WRuIr2O8 [Cmm2], under uniaxial strain of +1% in the [100] direction / PBEsol / calculated band gap: 0.00 eV